First-principles data

At the r²SCAN level, K2Be2MnS4 (#23) shows a crystallographic density D_x of 2.56 g/cm3, an energy above the lowest-energy combination of other phases of 52 meV/atom and a cohesive energy per atom of 3.96 eV atom⁻¹.

According to r²SCAN, ZrBeB (#187) has a crystallographic density D_x of 5.23 g/cm3, a cohesive energy per atom of 5.86 eV atom⁻¹ and a DOS at E_F of 0.35 per eV per atom.

At the GGA-PBE level, nickel monosilicide (#194) shows a crystallographic density D_x of 5.60 g/cm3, an energy above the lowest-energy combination of other phases of 95 meV/atom, a cohesive energy per atom of 5.07 eV atom⁻¹ and a DOS at E_F of 0.43 per eV per atom. Measurements on NiSi (orthorhombic, Pnma) find a density of 5.92 g/cm³ (theoretical density).

At the r²SCAN level, Ba3FeO5 (#140) shows a crystallographic density D_x of 5.86 g/cm3 and a cohesive energy per atom of 5.28 eV atom⁻¹.

According to GGA-PBE, ZrNi2 (#227) has a crystallographic density D_x of 8.19 g/cm3, an energy above the lowest-energy combination of other phases of 51 meV/atom, a cohesive energy per atom of 5.66 eV atom⁻¹ and a DOS at E_F of 1.10 per eV per atom.

At the r²SCAN level, manganese silicon nitride (#33) shows a crystallographic density D_x of 4.31 g/cm3, an energy above the lowest-energy combination of other phases of -48 meV/atom and a cohesive energy per atom of 5.41 eV atom⁻¹. As measured, it has a density of 4.22 g/cm³ (β-NaFeO2 type, directly measured, not X-ray).

According to r²SCAN, Ba4Pd5Zn3 (Amm2) has a crystallographic density D_x of 7.79 g/cm3, an energy above the lowest-energy combination of other phases of 119 meV/atom, a cohesive energy per atom of 3.22 eV atom⁻¹ and a DOS at E_F of 0.45 per eV per atom.

According to r2SCAN+rVV10, mercury(II) bromide iodide (#36) has a crystallographic density D_x of 6.33 g/cm3, an energy above the lowest-energy combination of other phases of 6 meV/atom and a cohesive energy per atom of 1.66 eV atom⁻¹.

At the r²SCAN level, Li2BeTiS4 (#82) shows a crystallographic density D_x of 2.15 g/cm3.

At the r²SCAN level, KFe3S6 (#140) shows a crystallographic density D_x of 2.53 g/cm3, an energy above the lowest-energy combination of other phases of 170 meV/atom, a cohesive energy per atom of 3.81 eV atom⁻¹ and a DOS at E_F of 0.74 per eV per atom.

At the r²SCAN level, iridium ditelluride (#205) shows a crystallographic density D_x of 10.81 g/cm3, an energy above the lowest-energy combination of other phases of 98 meV/atom, a cohesive energy per atom of 4.14 eV atom⁻¹ and a DOS at E_F of 0.78 per eV per atom. Measurements on IrTe2 (P-3m1) find a density of 10.3 g/cm³ (X-ray density).

At the r2SCAN+rVV10 level, chromium antimony triselenide (#62) shows a crystallographic density D_x of 5.81 g/cm3, an energy above the lowest-energy combination of other phases of -24 meV/atom and a cohesive energy per atom of 3.52 eV atom⁻¹.

According to r²SCAN, MnIrZn (I4mm) has a crystallographic density D_x of 12.54 g/cm3, a cohesive energy per atom of 4.28 eV atom⁻¹ and a DOS at E_F of 0.286 per eV per atom.

At the r²SCAN level, BaSr(CO3)2 (#11) shows a crystallographic density D_x of 3.93 g/cm3 and a cohesive energy per atom of 6.04 eV atom⁻¹.

At the r2SCAN+rVV10 level, PbAl2Te4 (#82) shows a crystallographic density D_x of 5.46 g/cm3, an energy above the lowest-energy combination of other phases of 61 meV/atom and a cohesive energy per atom of 3.41 eV atom⁻¹.

At the GGA-PBE level, Li2SiS3 (Cmc21) shows a crystallographic density D_x of 1.92 g/cm3, an energy above the lowest-energy combination of other phases of -52 meV/atom and a cohesive energy per atom of 3.90 eV atom⁻¹. In the lab, it shows a density of 1.97 g/cm³ (equilibrium orthorhombic, calculated from lattice parameters).

At the r2SCAN+rVV10 level, RbK4I4Br (#87) shows a crystallographic density D_x of 3.24 g/cm3, an energy above the lowest-energy combination of other phases of 8 meV/atom and a cohesive energy per atom of 2.93 eV atom⁻¹.

According to r²SCAN, Cu4S5 (#194) has a crystallographic density D_x of 4.49 g/cm3, an energy above the lowest-energy combination of other phases of 31 meV/atom, a cohesive energy per atom of 3.60 eV atom⁻¹ and a DOS at E_F of 0.35 per eV per atom.

At the r2SCAN+rVV10 level, K2O2 (Immm) shows a crystallographic density D_x of 2.47 g/cm3, an energy above the lowest-energy combination of other phases of -98 meV/atom and a cohesive energy per atom of 3.11 eV atom⁻¹. In experiments on K2O2 (Cmce), the density is 2.4 g/cm³.

At the r²SCAN level, Mn4SbAs3 (#187) shows a crystallographic density D_x of 6.36 g/cm3, an energy above the lowest-energy combination of other phases of 27 meV/atom, a cohesive energy per atom of 3.37 eV atom⁻¹ and a DOS at E_F of 0.42 per eV per atom.

At the r²SCAN level, Ba3Bi2TeO9 (#5) shows a crystallographic density D_x of 7.36 g/cm3 and an energy above the lowest-energy combination of other phases of 20 meV/atom.

At the r²SCAN level, Ca2Pt2Tl (Immm) shows a crystallographic density D_x of 9.82 g/cm3, an energy above the lowest-energy combination of other phases of 26 meV/atom, a cohesive energy per atom of 4.35 eV atom⁻¹ and a DOS at E_F of 0.43 per eV per atom.

At the r²SCAN level, NbNiAs2 (#62) (without spin polarization) shows a crystallographic density D_x of 8.11 g/cm3, a cohesive energy per atom of 4.75 eV atom⁻¹ and a DOS at E_F of 0.376 per eV per atom.

According to r²SCAN, sodium hydroxide (#57) has a crystallographic density D_x of 2.34 g/cm3, an energy above the lowest-energy combination of other phases of -135 meV/atom and a cohesive energy per atom of 3.52 eV atom⁻¹. Measurements on NaOH (Cmcm) find a density of 2.03 g/cm³ and a cohesive energy of 999.75 kJ/mol (enthalpy of atomisation at 298.15 K).